Calculated properties

Q: What does GFN1-xTB (tight binding) give for Ga2Al2P3Sb in R3m?
A: The volume per atom is 23.0 Å^3/atom.

Q: What does GGA-PBEsol give for Y2IrCuC in P4/mmm?
A: The volume per atom is 18.3 Å^3/atom.